Computed values

Task: estimate the mBJ result for orthorhombic InI in Cmcm.
Answer: calculated excess of the least direct gap over the band gap in mBJ 0.22 eV